DFT results

Crystal & Space group & System & Functional & Remark & Result & experiment \\
\hline
chalcopyrite copper aluminium diselenide & - & point defect Tl$_{Al}$, 1 out of 10 & GW (G0W0@r2SCAN) & - & calculated max. energy gap near E$_F$ 1.154 eV; calculated electronic gap between occupied and empty levels 1.154 eV & undoped CuAlSe2 (chalcopyrite, I-42d): band gap 2.71 eV \\
CsAgS3 & C2/c & (010) surface, 12.9 Å film & SCAN+rVV10 & - & ionization potential (IP) 5.06 eV & - \\
Pt$_2$Ag$_3$ & R$\bar{3}$m, no. 166 & point defect Cd$_{Ag}$ (next to 6 Ag and 6 Pt), 1 out of 21 & optB86b-vdW & doubtful: it includes the strain energy of another functional's geometry & substitutional energy -0.53 eV & - \\
zinc(II) selenide & R3m, no. 160 & (11$\bar{2}$0) surface, t$_{film}$ = 6.0 Å & DFT (r2SCAN) & - & surface energy γ 0.43 J m-2 & ZnSe (F-43m): surface energy 0.6 J/m² ((110) face, fracture energy, fracture experiments) \\